4H-SiC (P63mc), Ga on Si's site next to Mg on Si's site, 4H polytype, charge 0, spin 3/2, on the hexagonal site of Si and the quasi-cubic site of Si, about Cs symmetry, nucleus: Si with 4 C at 1.82 to 1.89 Å, 1.82 Å from the atom with the most spin, mean of 2 alike | PBEsol on HSE06 geometries | site spin magnetisation (Voronoi-cell integration) 0.014 electrons
Si, Se–Ni complex (Se_{Si}–Niᵢ), charge +1, spin 1/2, about Cs symmetry, nucleus: Ni with 5 Si at 2.31 to 2.41 Å and 1 Se at 2.43 Å, part of the defect, 4.6 Å from the atom with the most spin | DD-PBE0 on HSE06 geometries (remark: probably depends on the cell's size) | site spin magnetisation (Voronoi-cell integration) 0.077 electrons
alpha-quartz SiO₂, Al–Li complex (Al_{Si}–Liᵢ), charge -1, spin 1/2, about C1 symmetry, nucleus: Al with 4 O at 1.70 to 1.76 Å and 1 Li at 2.56 Å, part of the defect, 5.06 Å from the atom with the most spin | DD-PBE0 on HSE06 geometries (remark: this charge is never the stable one) | site spin magnetisation (Voronoi-cell integration) 0.000 electrons
m-HfO₂, Sr–W complex (Sr_{Hf}–W_{Hf}), charge -2, spin 1, about C1 symmetry, nucleus: Hf with 7 O at 2.06 to 2.26 Å, 3.4 Å from the atom with the most spin | r2SCAN on HSE06 geometries | site spin magnetisation (Voronoi-cell integration) 0.005 electrons
beta-Si3N4 (P63/m), Mg on Si's site next to P on Si's site, charge 0, spin 1/2, about C1 symmetry, nucleus: P with 4 N at 1.57 to 1.69 Å, part of the defect, 3.56 Å from the atom with the most spin | DD-PBE0 on HSE06 geometries | site spin magnetisation (Voronoi-cell integration) 0.001 electrons
hexagonal La₂O₃, Si–vacancy complex (Si_{La}–V_{La}), charge -1, spin 1/2, about C1 symmetry, nucleus: La with 7 O at 2.37 to 3.04 Å, 3.04 Å from the atom with the most spin | hybrid DFT (HSE06) (remark: this charge is never the stable one) | site spin magnetisation (Voronoi-cell integration) 0.000 electrons | integrated d spin density inside the atomic PAW sphere -0.001 electrons
baddeleyite (ZrO₂), La–La complex (La_{Zr}–La_{Zr}), charge -1, spin 1/2, about C1 symmetry, nucleus: Zr with 7 O at 2.07 to 2.20 Å, 2.18 Å from the atom with the most spin | hybrid DFT (HSE06) (remark: this charge is never the stable one) | site spin magnetisation (Voronoi-cell integration) -0.016 electrons | atomic s spin population ρ_s (PAW sphere) -0.003 electrons | p-projected spin magnetization within the atom's PAW sphere -0.001 electrons | integrated d spin density inside the atomic PAW sphere -0.012 electrons
HfSiO₄ (I4₁/amd), Y–Y complex (Y_{Hf}–Y_{Hf}), charge 0, spin 1, about C2h symmetry, nucleus: Hf with 8 O at 2.10 to 2.30 Å, 4.14 Å from the atom with the most spin, mean of 2 alike | hybrid DFT (HSE06) | site spin magnetisation (Voronoi-cell integration) 0.000 electrons